## alpha-Al2O3, F_O–F_O pair, charge -1, spin 1/2, about C1 symmetry, nucleus: O with 3 Al at 1.82 to 1.89 Å, 2.45 Å from the atom with the most spin
HSE06 results
remark: this charge is never the stable one
¹⁷O HFC principal value Aii (lowest in magnitude): -71.3 MHz
oxygen-17 hyperfine interaction tensor eigenvalue with the middle absolute value: -71.5 MHz
¹⁷O principal hyperfine coupling constant (largest in magnitude): -89.9 MHz
core correction A1c to the ¹⁷O Fermi-contact hyperfine coupling: 3.62 MHz

## o-HfO2 (space group Pca21), Y_Hf–Al_Hf pair, charge -1, spin 1/2, about C1 symmetry, nucleus: O with 2 Hf at 2.05 to 2.09 Å and 1 Y at 2.13 Å, 2.93 Å from the atom with the most spin
HSE06 results
remark: this charge is never the stable one; the electron may be partly the host's own
¹⁷O HFC principal value Aii (lowest in magnitude): -0.24 MHz
oxygen-17 hyperfine interaction tensor eigenvalue with the middle absolute value: -0.34 MHz
¹⁷O principal hyperfine coupling constant (largest in magnitude): -10.0 MHz
core correction A1c to the ¹⁷O Fermi-contact hyperfine coupling: 2.52 MHz